r2SCAN+rVV10 run on a-C:H (36 at.% H, C96H54), reaction C-C + HBr → C-Br + H-C of one molecule with one C-C bond, at one 1.58 Å bond picked for a low transition state, with the attacked C bonded to 1 H and 2 C, and the leaving C to 4 C at angles of 91°, 113° and 133° to the bond, before the molecule comes (remark: the glass is a bond-switching model) finished: q_Bader(attacked C) = -0.10 e, Bader effective charge of the departing C atom = -0.02 e